Calculated properties

| formula | symmetry | system | theory | result | measured |
|---|---|---|---|---|---|
| HfTiSnSiO8 | Pmmm | - | DFT-PBEsol | electron band mass 0.81 m0 | - |
| SiGe | #12 | - | GFN1-xTB (tight binding) | theoretical direct band gap 0.245 eV | - |
| bcc Sb | - | - | DFT (LDA) | bulk modulus B 69 GPa | Sb (R-3m): bulk modulus = 42 GPa (298 K) |
| Cr3VSi4 | #146 | - | LAK | DOS near EF (about ±0.2 eV) 0.791 states/eV per atom | - |
| TiTa | #65 | - | SCAN | theoretical band-gap energy 0.00 eV | - |
| Al3GaS6 | R3 | +2.25% uniaxial strain along [0001] | GW (G₀W₀@PBE) | theoretical direct band gap 2.863 eV | - |
| NaLiS | #194 | - | DFT-PBEsol | electron band mass 0.29 m0 | - |
| Hf3TiN4 | Pm-3m | +2.4% uniaxial strain along [111] | PW91 | DOS near EF (about ±0.2 eV) 0.370 states/eV per atom | - |